Task: estimate the HISS result for P on N's site next to a vacancy of Ga in wurtzite GaN (space group P63mc) (net spin 1 μB at charge 0 and 0 μB at charge -1) (remark: the same atoms are lower as another defect; it has rearranged away from the named sites).
Answer: ΔQ (0/-1) 10.08 amu^½ Å and peak atomic displacement for the 0/-1 charge-state pair 1.20 angstrom

Q: What does HSE give for Ge at the Si position adjacent to a vacant C site (Ge(Si)–Va(C)) in 4H-carborundum (at the h site of Si and the k site of C, spin moment 1 μB in charge state -1 and 0 μB in charge state -2)?
A: The ΔQ (-1/-2) is 2.87 amu^½ Å and the peak atomic displacement for the -1/-2 charge-state pair is 0.38 angstrom.

Task: estimate the r²SCAN result for Hf at the In position adjacent to a vacant Ga site (Hf(In)–Va(Ga)) in InGaZnO₄ (indium gallium zinc oxide) (space group #10) (cations ordered, In site with 6 O at a mean 2.19 Å, net moment 0 μB at charge +2 and 1 μB at charge +1, taken in its metastable configuration at charge +2 and at charge +1) (remark: the same atoms are lower as another defect; the spin is unsure; may be a broken-symmetry spin state).
Answer: ΔQ (+2/+1) 1.46 amu^½ Å and peak atomic displacement for the +2/+1 charge-state pair 0.11 angstrom

Q: What does HSE give for interstitial O near the interface of amorphous HfO2 on amorphous InGa3Zn2O8 (5.9 Å into the amorphous InGa3Zn2O8 from interface 1, bonded to 1 Ga + 1 O + 1 Zn at charge 0, bonded to 3 Ga at charge -2) (remark: one site in one model; includes a wider rearrangement of the stack; not converged with the cell's size; its depth differs with its charge; this method missed its lab check; includes rebonding)?
A: The ΔQ (0/-2) is 28.9 amu^½ Å.

Task: estimate the HSE result for near-interface O vacancy in HfO₂/GaAs(110) (5.4 Å into amorphous HfO₂ from interface 1, the upper GaAs(110) face against HfO₂, site bonded to 3 Hf) (remark: one site in one model; the glass itself may hold the carrier; not converged with the cell's size; a lower structure may be missing; this method missed its lab check; includes rebonding).
Answer: ΔQ (+2/0) 24.9 amu^½ Å

Task: estimate the HSE result for a single Ge vacancy in the near-interface region of Al₂O₃ on (001)-oriented Ge (4.7 Å inside the Ge from Ge/Al₂O₃ interface 1 (top (001) face of Ge), site with 4 bonds to Ge) (remark: one site in one model; one charge is only metastable; not converged with the cell's size; this method missed its lab check; includes rebonding).
Answer: ΔQ (0/-2) 9.1 amu^½ Å

Task: estimate the HSE result for F at the O position adjacent to Hf at the Si position (F(O)–Hf(Si)) in alpha-quartz silicon(IV) oxide (net magnetization 0 μB (q = +1), 1 μB (q = 0), metastable geometry for q = +1) (remark: it has rearranged away from the named sites; one charge is never the lowest (negative U)).
Answer: ΔQ (+1/0) 6.41 amu^½ Å and peak atomic displacement for the +1/0 charge-state pair 0.78 angstrom

Q: What does HSE give for Ga at the Si site near the SiO₂-on-Al₀.₂₅Ga₀.₇₅N polar-face interfaces (2.0 Å from the N-face Al₀.₂₅Ga₀.₇₅N (0001̄) interface (interface 2) into the amorphous SiO₂, bonded to 1 N + 3 O) (remark: one site in one model; one charge is only metastable; not converged with the cell's size; a broken-symmetry spin state; this method missed its lab check; includes rebonding)?
A: The ΔQ (+1/0) is 19.9 amu^½ Å.

Task: estimate the HISS result for Co at the Ti position (Co(Ti)) in rutile titanium(IV) oxide (space group #136) (total magnetization (μB): 3 for q = +2, 2 for q = +1) (remark: the same atoms are lower as another defect; one charge is never the lowest (negative U); depends on the cell's size).
Answer: ΔQ (+2/+1) 3.09 amu^½ Å and peak atomic displacement for the +2/+1 charge-state pair 0.24 angstrom

Q: What does HISS give for S on Si's site next to interstitial F in diamond cubic Si (space group Fd-3m) (net spin 0 μB at charge +1 and 1 μB at charge 0) (remark: it has rearranged away from the named sites)?
A: The ΔQ (+1/0) is 0.32 amu^½ Å and the peak atomic displacement for the +1/0 charge-state pair is 0.02 angstrom.

Task: estimate the HISS result for C at the Si position adjacent to Ge at the Si position (C(Si)–Ge(Si)) in beta-trisilicon tetranitride (total magnetization (μB): 1 for q = -1, 0 for q = -2).
Answer: ΔQ (-1/-2) 2.30 amu^½ Å and peak atomic displacement for the -1/-2 charge-state pair 0.39 angstrom

Task: estimate the HSE result for a single Si vacancy in the near-interface region of Si₄O₅N₂ on (001)-oriented Si (0.6 Å into the Si from interface 2, at a site bonded to 2 O + 2 Si) (remark: one site in one model; one charge is only metastable; includes a wider rearrangement of the stack; its rebonding leaves an atom further out short of a bond; this method missed its lab check; includes rebonding).
Answer: ΔQ (+2/0) 21.0 amu^½ Å

Q: What does HSE give for Ti at the B position (Ti(B)) in cubic boron monoarsenide (total magnetization (μB): 1 for q = 0, 2 for q = -1)?
A: The ΔQ (0/-1) is 0.57 amu^½ Å and the peak atomic displacement for the 0/-1 charge-state pair is 0.02 angstrom.

Q: What does DD-r²SCAN give for Tc at the Al position (Tc(Al)) in alpha-aluminum(III) oxide (total magnetization (μB): 2 for q = 0, 1 for q = -1)?
A: The ΔQ (0/-1) is 1.03 amu^½ Å and the peak atomic displacement for the 0/-1 charge-state pair is 0.09 angstrom.

Q: What does HSE give for antisite N on the B sublattice (N(B)) in hexagonal boron nitride (total magnetization (μB): 0 for q = 0, 1 for q = -1) (remark: the same atoms are lower as another defect)?
A: The ΔQ (0/-1) is 3.27 amu^½ Å and the peak atomic displacement for the 0/-1 charge-state pair is 0.62 angstrom.

Q: What does HSE give for O_i near the a-HfO₂/a-Al₂O₃ interface (layer: amorphous Al₂O₃, distance from interface 1: 4.9 Å, bonded atoms: 2 Al + 1 O (charge 0), 3 Al (charge -2)) (remark: one site in one model; a metastable level; the defect moves or rebonds away from this site; not converged with the cell's size; its depth differs with its charge; this method missed its lab check; includes rebonding)?
A: The ΔQ (0/-1) is 15.9 amu^½ Å.

Task: estimate the r²SCAN result for N on O's site in rutile SnO2 (space group P42/mnm) (net spin 0 μB at charge +5 and 1 μB at charge +4) (remark: it has rearranged away from the named sites; the same atoms are lower as another defect; an unsure charge correction; one charge would lose its carrier to a band).
Answer: ΔQ (+5/+4) 4.10 amu^½ Å and peak atomic displacement for the +5/+4 charge-state pair 0.26 angstrom

Task: estimate the HSE result for H_i near the interfaces of the Hf₀.₅Zr₀.₅O₂/SiO₂/Si(001) stack (0.7 Å into the amorphous SiO2 from interface 2, the first interface of SiO2 with Hf0.5Zr0.5O2, bonded to 1 O at charge +1, bonded to 1 Hf + 1 Zr at charge -1) (remark: one site in one model; its depth differs with its charge; this method missed its lab check; includes rebonding).
Answer: ΔQ (+1/-1) 12.1 amu^½ Å

Task: estimate the r²SCAN result for Bi on Y's site in cubic Y2O3 (space group Ia-3) (on the Y site with 6 O neighbours at a mean 2.28 Å, net spin 1 μB at charge -1 and 0 μB at charge -2, in a metastable form at charge -1) (remark: one charge is never the lowest (negative U)).
Answer: ΔQ (-1/-2) 4.18 amu^½ Å and peak atomic displacement for the -1/-2 charge-state pair 0.26 angstrom

Task: estimate the HSE result for an O vacancy near the interface of SiO2 on the polar faces of 4H-SiC (model 3) (3.8 Å into the amorphous SiO2 from interface 1, the Si face, (0001), of 4H-SiC against SiO2, at a site bonded to 2 Si) (remark: one site in one model; includes a wider rearrangement of the stack; its rebonding leaves an atom further out short of a bond; not converged with the cell's size; this method missed its lab check; includes rebonding).
Answer: ΔQ (+2/0) 19.5 amu^½ Å

Q: What does HSE give for Al at the Ge position (Al(Ge)) in α-quartz germanium(IV) oxide (total magnetization (μB): 1 for q = 0, 0 for q = -1)?
A: The ΔQ (0/-1) is 2.56 amu^½ Å and the peak atomic displacement for the 0/-1 charge-state pair is 0.17 angstrom.

Task: estimate the HISS result for Ti at the Si position (Ti(Si)) in sinoite (disilicon dinitride oxide) (total magnetization (μB): 1 for q = -1, 2 for q = -2) (remark: one charge is never the lowest (negative U)).
Answer: ΔQ (-1/-2) 1.68 amu^½ Å and peak atomic displacement for the -1/-2 charge-state pair 0.24 angstrom

Q: What does HSE give for C on O's site in hexagonal La2O3 (space group P-3m1) (net spin 0 μB at charge +6 and 1 μB at charge +5, in a metastable form at charge +5) (remark: it has rearranged away from the named sites; one charge is never the lowest (negative U); an unsure charge correction)?
A: The ΔQ (+6/+5) is 7.18 amu^½ Å and the peak atomic displacement for the +6/+5 charge-state pair is 0.74 angstrom.

Task: estimate the r²SCAN result for Au at the Zr position (Au(Zr)) in monoclinic zirconium(IV) oxide (net magnetization 1 μB (q = -2), 0 μB (q = -3), metastable geometry for q = -2) (remark: it has rearranged away from the named sites).
Answer: ΔQ (-2/-3) 16.59 amu^½ Å and peak atomic displacement for the -2/-3 charge-state pair 1.10 angstrom